Simulation summary

GeBi$_{3}$SbS$_{7}$ in P3m1, trigonal (-2% (0001) biaxial strain) was studied in rev-vdW-DF2, where its reciprocal of the direction-averaged inverse hole effective mass equals 0.428 m₀, its strain energy per atom equals 6.720 meV per atom and its average in-plane stress (tensile positive) equals -2.152 GPa.

cubic AlF$_{3}$ (+2% (001) biaxial strain, out-of-plane dimension fixed) was studied in LDA (remark: doubtful), where its reciprocal of the direction-averaged inverse hole effective mass equals 2.254 m₀.

GeCSi2O8 in C2 was studied in MS2, where its reciprocal of the direction-averaged inverse hole effective mass equals 2.542 m₀.

Cs2TaNbO6 in P4/mmm was studied in LDA (remark: doubtful), where its reciprocal of the direction-averaged inverse hole effective mass equals 0.586 m₀.